[r²SCAN+D4] ordered BiSI0.5Cl0.5 (No. 6) (remark: doubtful: it includes the strain energy of another functional's geometry): mixing energy relative to BiSCl and BiSI in the P3m1 structure = 4.044 meV/atom
[r²SCAN+D4] Bi4S4ICl3 (P3m1) (remark: doubtful: it includes the strain energy of another functional's geometry): mixing energy relative to BiSCl and BiSI in the P3m1 structure = 3.696 meV/atom